Compound, Space group, System, Functional, Remark, Result, measured
HfPt3B (hafnium platinum boride), Pm-3m, -, AM05, -, electronic density of states near the Fermi level (within about 0.2 eV) 0.765 states/eV per atom, -
intermetallic Ti2Ag, I4/mmm, under uniaxial strain of -1% in the [001] direction, GGA-PBEsol, -, "electronic density of states near the Fermi level (within about 0.2 eV) 0.685 states/eV per atom; mean carrier speed at the Fermi energy 3.316 10⁵ m/s; E_strained − E_unstrained -0.016 meV per atom; uniaxial stress (+ tensile, − compressive) -0.402 GPa", -
Ca2Ag3Ga, Cm, -, optB88-vdW, -, electronic density of states near the Fermi level (within about 0.2 eV) 0.552 states/eV per atom, -
Ca2ZrFeO6 (calcium zirconium iron oxide), Fm-3m, fixed Ba2ZrFeO6 cell, r2SCAN+rVV10, -, electronic density of states near the Fermi level (within about 0.2 eV) 0.155 states/eV per atom; spin polarization ratio near the Fermi energy 100 %; highest spin moment of any atom 3.570 μ_B, -
intermetallic RhPt2Zn, P4/mmm, -, r²SCAN, -, "electronic density of states near the Fermi level (within about 0.2 eV) 0.732 states/eV per atom; mean carrier speed at the Fermi energy 4.613 10⁵ m/s; direction-averaged Drude plasma frequency 6.483 eV; in-plane Drude plasma frequency 6.665 eV; bare c-axis plasma frequency ω_p,c 6.103 eV; directionally averaged resistivity–mean free path product 7.430 10⁻¹⁶ Ω m²", -
BaZn2Sb (barium zinc antimonide), P4mm, -, r²SCAN, -, "electronic density of states near the Fermi level (within about 0.2 eV) 0.513 states/eV per atom; mean carrier speed at the Fermi energy 4.076 10⁵ m/s; direction-averaged Drude plasma frequency 3.090 eV; in-plane Drude plasma frequency 3.160 eV; bare c-axis plasma frequency ω_p,c 2.946 eV; directionally averaged resistivity–mean free path product 24.63 10⁻¹⁶ Ω m²", -
MoCoP (molybdenum cobalt phosphide), P-62m, -, TPSS, -, electronic density of states near the Fermi level (within about 0.2 eV) 0.676 states/eV per atom, -
AgSn2Sb, R-3m, -, v2-sregTM, -, electronic density of states near the Fermi level (within about 0.2 eV) 0.418 states/eV per atom; mean carrier speed at the Fermi energy 9.667 10⁵ m/s, -
S, P4_2/mnm, -, PBEsol+D3(BJ), doubtful: it relaxed to a cell whose proportions differ from the given one's by over 8%, electronic density of states near the Fermi level (within about 0.2 eV) 0.407 states/eV per atom; mean carrier speed at the Fermi energy 9.053 10⁵ m/s, -
intermetallic PdAg, Pmmn, -, r2SCAN-L, -, electronic density of states near the Fermi level (within about 0.2 eV) 0.566 states/eV per atom, -
LaRuRh2B, P4/mmm, on the lattice of ScRuRh2B, GGA-PBEsol, -, "electronic density of states near the Fermi level (within about 0.2 eV) 0.626 states/eV per atom; direction-averaged Drude plasma frequency 5.169 eV; in-plane Drude plasma frequency 4.909 eV; bare c-axis plasma frequency ω_p,c 5.654 eV; directionally averaged resistivity–mean free path product 9.851 10⁻¹⁶ Ω m²; ρ_0λ within the basal plane 10.98 10⁻¹⁶ Ω m²", -
intermetallic TaW3Mo4, Pmmm, "(100) biaxial strain, ε = -0.75%", LAK, -, electronic density of states near the Fermi level (within about 0.2 eV) 0.449 states/eV per atom, -
intermetallic HfNb3, P4/mmm, -, HSE, -, electronic density of states near the Fermi level (within about 0.2 eV) 1.362 states/eV per atom; mean carrier speed at the Fermi energy 4.942 10⁵ m/s; Hill-averaged shear modulus G_H 28.74 GPa; Hill-averaged Young's modulus 81.24 GPa; elastic constant C11 201.8 GPa; elastic constant C12 134.4 GPa, -
LaCoP (lanthanum cobalt phosphide), I4_1md, -, GGA-PBEsol, -, electronic density of states near the Fermi level (within about 0.2 eV) 0.995 states/eV per atom; Hill-averaged shear modulus G_H 48.63 GPa; Hill-averaged Young's modulus 129.0 GPa; elastic constant C11 177.9 GPa; elastic constant C12 95.92 GPa; elastic constant C13 92.46 GPa, -
intermetallic NbAgGa2, P4/mmm, -, SCAN, -, electronic density of states near the Fermi level (within about 0.2 eV) 0.250 states/eV per atom, -
GeSi7C2, R3m, "(0001) biaxial strain, ε = -2%", r²SCAN, -, electronic density of states near the Fermi level (within about 0.2 eV) 0.096 states/eV per atom; E_strained − E_unstrained 9.099 meV per atom; average in-plane stress (tensile positive) -4.154 GPa, -
intermetallic ZrRhNiGa, F-43m, -, r2SCAN-L, -, electronic density of states near the Fermi level (within about 0.2 eV) 0.769 states/eV per atom; mean carrier speed at the Fermi energy 3.457 10⁵ m/s, -
intermetallic TiTaWPt, F-43m, -, SCAN+rVV10, -, electronic density of states near the Fermi level (within about 0.2 eV) 0.821 states/eV per atom; mean carrier speed at the Fermi energy 3.603 10⁵ m/s, -
intermetallic CuIrGa2, Fm-3m, -, optB88-vdW, -, electronic density of states near the Fermi level (within about 0.2 eV) 0.398 states/eV per atom; mean carrier speed at the Fermi energy 8.001 10⁵ m/s, -
intermetallic MgGa3, Pm-3m, -, vdW-DF-cx, -, electronic density of states near the Fermi level (within about 0.2 eV) 0.361 states/eV per atom; mean carrier speed at the Fermi energy 12.28 10⁵ m/s, -
intermetallic CuAl4, R-3m, -, r2SCAN+rVV10, -, electronic density of states near the Fermi level (within about 0.2 eV) 0.347 states/eV per atom, -
LaCu2SnGe (lanthanum copper tin germanide), I4mm, -, HISS, -, electronic density of states near the Fermi level (within about 0.2 eV) 0.212 states/eV per atom, -
intermetallic RuCuIn, P4/nmm, -, GGA-PBEsol, -, electronic density of states near the Fermi level (within about 0.2 eV) 0.638 states/eV per atom; Hill-averaged shear modulus G_H 65.20 GPa; Hill-averaged Young's modulus 172.4 GPa; elastic constant C11 251.9 GPa; elastic constant C12 116.4 GPa; elastic constant C13 134.6 GPa, -
intermetallic PtRh, P4/mmm, -, DFT-LDA, -, electronic density of states near the Fermi level (within about 0.2 eV) 1.691 states/eV per atom, -
IrAu3, Pm-3m, -, MS2, doubtful, electronic density of states near the Fermi level (within about 0.2 eV) 0.838 states/eV per atom, -
L12 MnNi3, Pm-3m, -, GGA-PBEsol, -, electronic density of states near the Fermi level (within about 0.2 eV) 1.137 states/eV per atom; mean carrier speed at the Fermi energy 2.387 10⁵ m/s; spin polarization ratio near the Fermi energy 14.25 %; highest spin moment of any atom 3.050 μ_B, "ordered moment = 3.2 μB (for Mn, ordered alloy)"
intermetallic La2Ag3Al, Cm, -, r2SCAN+SOC, -, electronic density of states near the Fermi level (within about 0.2 eV) 0.697 states/eV per atom, -
ZrNiCuSi2 (zirconium nickel copper silicide), I-4m2, under uniaxial strain of -2.4% in the [100] direction, SOGGA, -, "electronic density of states near the Fermi level (within about 0.2 eV) 0.286 states/eV per atom; E_strained − E_unstrained 4.812 meV per atom; uniaxial stress (+ tensile, − compressive) -4.561 GPa", -
Zr3VC4 (zirconium vanadium carbide), Cmmm, fixed Zr3TaC4 cell, GGA-PBEsol, -, electronic density of states near the Fermi level (within about 0.2 eV) 0.370 states/eV per atom, -
ZrTi2Se6, R-3, +3% biaxial strain in the (0001) plane, optB86b-vdW, -, electronic density of states near the Fermi level (within about 0.2 eV) 0.311 states/eV per atom, -
Au2AgCu, Cmmm, -, DFT-LDA, -, electronic density of states near the Fermi level (within about 0.2 eV) 0.270 states/eV per atom; mean carrier speed at the Fermi energy 11.12 10⁵ m/s, -
CSi3, Cmcm, -, GGA-PBEsol, -, electronic density of states near the Fermi level (within about 0.2 eV) 0.218 states/eV per atom, -